Calculated properties

Formula	System	Theory	Remark	Result
surface reaction SiH2I2(ads) → SiHI2(ads) + H(ads) on Co/Si-terminated CoSi(100) initially covered with 5.1 I adatoms per nm²	1.17 nm² cell	optB88-vdW//rev-vdW-DF2	the same calculation in rev-vdW-DF2 missed its lab check on clean surfaces' barriers; the layer rearranges into a higher form than its reference, and a lower one may exist; the search may have missed a lower arrangement of the layer; it binds differently on the clean surface; the clean surface's value is doubtful	energy of the transition state less that on the clean surface, both relative to the gas 1.93 eV
bare Rh(111)	band of the C-H stretch of CH bonded to two C and Rh (the higher in wavenumber of 2 such; 4 modes per cell) at the reacting site before the step C5H5* + H* → CpH (earlier: CpH dissociates at a bond to H), 1.0 nm² cell	rev-vdW-DF2	not checked against measurements	infrared intensity (per cell, field normal to the surface) 0.4 km/mol
amorphous In-Ga-Zn oxide (In:Ga:Zn = 5:1:6)	Zn atom (bonded to 4 O; to 5 O without the defect; 2.25 Å from the defect) at interstitial H (charge -1; as a hydroxyl; nearest metals Zn at 2.2 Å, Zn at 2.4 Å, In at 2.5 Å, Zn at 2.7 Å and In at 2.7 Å)	r2SCAN meta-GGA	not checked against measurements; a learned potential made the glass; it may ionize in a larger cell; metals trap two of the electrons, and in HSE06 such forms are almost never as stable as charge +1; without the cell's charged background, about 0.2 eV higher per unit of positive charge; with the core hole its sign may differ	initial-state Zn 1s binding-energy shift (relative to its element's mean in the defect-free film) 0.81 eV; initial-state Zn 1s binding-energy shift (relative to the same atom without the defect) 0.74 eV
an O vacancy with added N near the interface of amorphous Al2O3 on amorphous InGaZnO4	2.0 Å into the amorphous Al2O3 from interface 2	HISS	one site in one model; shallow levels aren't counted; the passivant doesn't stay bonded at the defect; includes a wider rearrangement of the stack; a more oxidized form may be more stable; a charge that is stable in HSE06 wasn't tried in r2SCAN; its depth differs with its charge	stable charge with the Fermi level at the VBM of amorphous InGaZnO4 5 e
SiH3(NMe2) adsorbed on bare anatase TiO2(001)	coverage 0.78 per nm², intact	r²SCAN+rVV10	the real surface's reconstruction is left out; the surface is metastable, as it has a lower form	shortest bond from adsorbate N to surface Ti 2.14 Å; shortest bond from adsorbate H to surface Ti 1.84 Å; shortest bond from adsorbate Si to surface O 1.66 Å; largest change in Si-H bond length on adsorption 0.235 Å; largest change in Si-N bond length on adsorption 0.186 Å; largest change in C-N bond length on adsorption 0.027 Å
an intermediate of the gas-phase ligand exchange ReF6 + TiCl4 → ReClF5 + TiCl3F	doublet, with both the old and the new bonds	r²SCAN-D4//ωB97X-D3(BJ)	not checked against measurements; strong spin-orbit coupling is left out	enthalpy at 298 K relative to the separated reactants 38.8 kJ/mol
bare Mo(110)	Si atom (in SiH; bonded to H, and to 4 Mo of the surface) of reacted SiH3 (split into SiH (on Mo) and 2 × H (on Mo)), coverage 0.89 per nm²	r²SCAN ΔSCF on r²SCAN+rVV10 geometries	its lab check passed, but had no case like this; other products may be lower	core-level Si 2p3/2 binding energy (from the Fermi level, calibrated to one measured line) 98.54 eV
unsaturated bond on a Ge atom bonded to three O atoms, close to the interface of GeO2 on Ge(001)	3.7 Å into the amorphous GeO2 from interface 2, total charge 0, reaction: Ge-H + HCl → Ge-Cl + H2	RPBE	one path at one site in one model; an end point may not be fully relaxed; the reactants have a lower arrangement; not checked against measurements	energy of the initial state relative to the neutral passivated site alone and HCl in the gas 0.43 eV